Simulation summary

Within SevenNet-l3i5 (machine-learned potential), Ag2Cu5 (#139) (initialized in the I4/mmm phase) is found to have an elastic constant C44 of 57.48 GPa, a ν_VRH of 0.401, an isotropic aggregate VP of 4.012 km/s, a transverse sound velocity vt of the polycrystalline aggregate of 1.632 km/s and a Debye temperature from elastic wave velocities of 230.4 K.

Within PET-OMat-S (machine-learned potential), Nb6MnMg (#200) (remark: without LO-TO splitting) is found to have an ω_max(Γ) of 321 cm-1.

Within DFT (r2SCAN), Nb2SeS (#8) ((001) plane strained biaxially by -1%) is found to have an average DOS within approximately ±0.4 eV of the Fermi level of 0.608 states/eV per atom, a strain energy of 3.784 meV atom⁻¹ and a direction-averaged in-plane stress σip (positive for tension) of -3.388 GPa.

Within TM, Nb3Mo7 (#12) is found to have an average DOS within approximately ±0.2 eV of the Fermi level of 0.564 states/eV per atom.

MnCu2Ga (#123) was studied in MACE-MPA-0 (machine-learned potential) (remark: not the ground state), where its lowest ω_opt(Γ) (< 0 if imaginary) equals 127.3 cm-1.

Within DFT (PBEsol), ZrPt4Au4 (#139) ([100]–[001] shear strain: +0.75%) is found to have an average DOS within approximately ±0.2 eV of the Fermi level of 0.279 states/eV per atom, a strain energy of 0.221 meV atom⁻¹ and a shear stress of 0.575 GPa.

PbI2 (#62) was studied in DFT (PBEsol), where its ρ_calc equals 6.879 g/cc, its mean distance to the closest neighbouring atom equals 3.151 Å, its lattice constant a equals 8.598 Å, its lattice parameter b equals 4.926 Å, its c-axis length equals 10.51 Å and its d_avg (I site to first-shell neighbours) equals 3.331 Å. As measured, PbI2 (2H, P-3m1) has a density of 6.16 g/cm³.

PdNiCuSn (#47) ([001]–[010] shear strain: +1.2%) was studied in r2SCAN-L, where its average DOS within approximately ±0.2 eV of the Fermi level equals 0.446 states/eV per atom, its avg. Fermi velocity vF equals 5.791 10⁵ m/s, its strain energy equals 0.329 meV atom⁻¹ and its shear stress equals 0.622 GPa.

Cs2GeCl3Br (I4mm) was studied in WC, where its calculated electronic band gap equals 1.4 eV.

δ′-NbN (P63/mmc) (at 1.5 GPa, started as NiAs type) was studied in DFT (PBEsol), where its average DOS within approximately ±0.2 eV of the Fermi level equals 0.292 states/eV per atom, its avg. Fermi velocity vF equals 4.711 10⁵ m/s and its ΔH relative to P63/mmc equals -35.19 meV atom⁻¹.

In4Pd2GaAl (#187) was studied in PET-OMat-S (machine-learned potential), where its mean atomic volume equals 21 A^3/atom.

Within MACE-MPA-0 (machine-learned potential), UCo4Al (F-43m) is found to have a lowest ω_opt(Γ) (< 0 if imaginary) of -39.28 cm-1.